* Mn2O3 in Ia-3, double counting: following, kelvin: 600: PBEsol+DMFT at 600 K proportion of states on the magnetic ions at that gap's poorer edge 68 %
* rubidium manganese chloride Rb₂MnCl₅ in P4/nmm, No. 129, double counting: following, kelvin: 600: PBEsol+DMFT at 600 K proportion of states on the magnetic ions at that gap's poorer edge 46 %